First-principles data

According to r²SCAN+D4, intermetallic AuAl(001) (#129) (thickness t = 5.3 Å) has a surface energy of 1.06 J m-2.

According to TM, a free-standing 2D crystal of Zr₃S₂Se₄ (#12) (2-layer) has a VBM depth below vacuum of 5.85 eV.

According to AM05, NaLi₂CrO₄ (sodium lithium chromium oxide) (#121) has a calculated widest gap in the density of states around EF of 2.618 eV and a calculated gap between the highest occupied and lowest unoccupied levels of 0.000 eV.

According to DFT (r2SCAN), a Se(Cl) center in KO₂Cl (#63) (on 1 of 8 sublattice sites) (remark: doubtful) has a calculated widest gap in the density of states around EF of 1.431 eV.